Calculated properties

Task: estimate the r2SCAN meta-GGA result for Cu1 I1 Ni2 O6 [R3] (remark: doubtful; without LO-TO splitting).
Answer: top zone-centre optical mode 535 cm^-1